{"formula": "MgCu4Sb2", "sg": "No. 136", "xc": "r2SCAN", "CIE 1976 lightness": 81, "a* value": -3, "b*": 5, "C*_ab": 6}
{"formula": "Hf2NiCu3In2", "sg": "No. 156", "xc": "r2SCAN", "CIE 1976 lightness": 76, "a* value": -4, "b*": 3, "C*_ab": 5}
{"formula": "Sc2Pd4GaSi", "sg": "No. 38", "xc": "r2SCAN", "CIE 1976 lightness": 75, "a* value": 1, "b*": 4, "C*_ab": 4}
{"formula": "La2ScPd4Sn3", "sg": "P-4m2", "xc": "r2SCAN", "CIE 1976 lightness": 73, "a* value": 0.00, "b*": 7, "C*_ab": 7}
{"formula": "MgIrSn", "sg": "No. 216", "xc": "r2SCAN", "CIE 1976 lightness": 81, "a* value": 2, "b*": 5, "C*_ab": 5}
{"formula": "eta-carbide W6Fe6C", "xc": "r2SCAN", "CIE 1976 lightness": 81, "a* value": 0.00, "b*": 4, "C*_ab": 4}
{"formula": "La2MgSi3", "sg": "Fmmm", "xc": "r2SCAN", "CIE 1976 lightness": 72, "a* value": 1, "b*": -1, "C*_ab": 1}
{"formula": "Ag5Ga3", "sg": "No. 25", "xc": "r2SCAN", "CIE 1976 lightness": 90, "a* value": 1, "b*": 2, "C*_ab": 2}
{"formula": "Hf2C", "sg": "No. 227", "xc": "r2SCAN", "CIE 1976 lightness": 75, "a* value": -1, "b*": 4, "C*_ab": 4}
{"formula": "CuAu5Zn4", "sg": "No. 123", "xc": "r2SCAN", "CIE 1976 lightness": 86, "a* value": 7, "b*": 5, "C*_ab": 9}
{"formula": "PdAu2Te4", "sg": "Imma", "xc": "r²SCAN+rVV10", "CIE 1976 lightness": 77, "a* value": -1, "b*": 5, "C*_ab": 5}
{"formula": "LaY2Ni4In2", "sg": "No. 12", "xc": "r2SCAN", "CIE 1976 lightness": 78, "a* value": 1, "b*": 3, "C*_ab": 3}
{"formula": "LaCu2Sn2", "sg": "C2/m", "xc": "r2SCAN", "CIE 1976 lightness": 78, "a* value": -2, "b*": 3, "C*_ab": 4}
{"formula": "ZrNb6Sn6", "sg": "P6/mmm", "xc": "r2SCAN", "CIE 1976 lightness": 77, "a* value": 1, "b*": 4, "C*_ab": 4}
{"formula": "Ru2ZrAl", "sg": "Fm-3m", "xc": "r2SCAN", "CIE 1976 lightness": 76, "a* value": -6, "b*": 13, "C*_ab": 14}
{"formula": "Ca2MgZn4Ge3", "sg": "No. 115", "xc": "r2SCAN", "CIE 1976 lightness": 77, "a* value": 0.00, "b*": -1, "C*_ab": 1}